Formula, Theory, Energy from the start [eV]
"Si: silicon with 1 Ge and 1 Sb added, and 3 Si removed, in charge state −1, structure 9fecdb", PBEsol, -0.73